Computed values

crystal  system  theory  remark  result
H2O on Ir(111) at an initial Cp coverage of 1.9 nm⁻²  slab area 1.61 × 10⁻¹⁴ cm² per cell  r²SCAN+rVV10//rev-vdW-DF2  the same calculation in rev-vdW-DF2 missed its lab check on clean surfaces; the layer rearranges into a lower form than its reference  adsorbate binding energy (negative = attractive) -0.53 eV
InMe3 adsorbed on α-cristobalite SiO2(101) with 4.9 Cl per nm²  undissociated, 0.61 molecules/nm²  HSE06-D3//r²SCAN+rVV10  not checked against measurements  electronic adsorption energy ΔE_ads, exothermic negative -0.52 eV
O3 precursor or reactant on an unpassivated β-Si3N4(10-10) surface  undissociated, 0.76 molecules/nm²  RPBE-D3//r²SCAN+rVV10  not checked against measurements; a bond of the surface opens  electronic adsorption energy ΔE_ads, exothermic negative -5.75 eV
HI on Mo(110) with 12.5 preadsorbed CO per nm²  slab area 1.12 × 10⁻¹⁴ cm² per cell  RPBE//rev-vdW-DF2  the same calculation in rev-vdW-DF2 missed its lab check on clean surfaces  adsorbate binding energy (negative = attractive) 0.06 eV
dicobalt hexacarbonyl tert-butylacetylene adsorbed on fluorinated bixbyite In2O3(111), with 3.4 bridging F per nm²  coverage 0.56 per nm², intact  rev-vdW-DF2//r²SCAN+rVV10  not checked against measurements  electronic adsorption energy ΔE_ads, exothermic negative -0.81 eV
Ru(EtCp)2 adsorbed on bare NiSi(010), in the setting Pnma, whose b is the shortest axis  undissociated, 0.44 molecules/nm²  r²SCAN+rVV10  not checked against measurements; partly dissociated, with a bond stretched by over 18%; the thin slab distorts; the surface is metastable, as it has a lower form  electronic adsorption energy ΔE_ads, exothermic negative -2.68 eV
Al(CH3)2Cl on Me-amd-precovered Al/Ni-terminated NiAl(110) (3.0 Me-amd/nm²)  1.64 nm² cell, Me-amd: N,N'-dimethylacetamidinate  rev-vdW-DF2  this method missed its lab check on clean surfaces  adsorbate binding energy (negative = attractive) -0.47 eV
C2H4 adsorbed on Si-terminated PtSi(011) (axes b < a < c) precovered with 15.8 Si per nm²  slab area 1.58 × 10⁻¹⁴ cm² per cell  rev-vdW-DF2  this method missed its lab check on clean surfaces; the surface itself rearranges; the layer rearranges into a higher form than its reference, and a lower one may exist; the search may have missed a lower arrangement of the layer  adsorbate binding energy (negative = attractive) -1.76 eV; change in adsorption energy relative to the clean surface (positive = weaker binding) 0.04 eV